Compound; Space group; Case; Method; Unit cell dimension a [Å]; c lattice constant [Å]; Mean dopant-site bond length (CN = 6) [Å]; Change in average atomic volume [%]
rhombohedral In2PAs; #166; Sn atom occupying a P lattice site (Sn_P), 1 of 7 replaced; DFT (PBE); 4.057; 19.47; 3.092; 2.747